Computed values

According to transition-state theory on HSE06-D3(BJ)//r²SCAN+rVV10 with a ωB97M-V cluster correction, the reaction N-H* + WF6 → N-WF5* + HF (first ligand exchange) on α-cristobalite SiO₂(101) with NH₂ at an areal density of 4.9 × 10¹⁴ cm⁻² (in-plane supercell area of 1.63 nm²) (remark: r2SCAN+rVV10 missed its lab check on barriers; the products lie above the transition state; the surface is metastable, as it has a lower form) has a log10 k for the surface reaction of the adsorbed reactant (k in s⁻¹, 300 °C) of 5.9 and a log10 k for the surface reaction of the adsorbed reactant (k in s⁻¹, 400 °C) of 6.9.